[PBE0-D3(BJ)] gaseous Mn(dmp)2, dmp: 3-dimethylaminopropyl: d(Mn-C), centre to ligand = 2.128 Å, d(Mn-N), centre to ligand = 2.325 Å, central Mn atomic charge from intrinsic atomic orbitals = 1.19 e, q_Bader(Mn), central atom = 1.19 e